{"compound": "Al3P2Sb", "space_group": "P3m1, trigonal", "method": "r2SCAN", "θD^el [K]": 430.3}
{"compound": "MnCo", "space_group": "Pm-3m", "method": "vdW-DF-cx", "θD^el [K]": 534.3}
{"compound": "SiSn", "space_group": "Pmm2, orthorhombic", "method": "r2SCAN+D3(BJ)-ATM", "θD^el [K]": 316.0}
{"compound": "wurtzstannite AZTS", "method": "PBEsol", "θD^el [K]": 233.4}
{"compound": "Al5GaP3Sb3", "space_group": "Cm, monoclinic", "method": "LDA", "remark": "doubtful", "θD^el [K]": 343.0}
{"compound": "WMoCSi", "space_group": "P3m1", "method": "PBE", "θD^el [K]": 552.7}
{"compound": "2H-calcium digermanide", "method": "PET-OMat-S (machine-learned potential)", "θD^el [K]": 328.5}
{"compound": "PbSnO3", "space_group": "Cmcm", "system": "on the lattice of PbGeO3", "method": "r2SCAN+rVV10", "θD^el [K]": 397.4}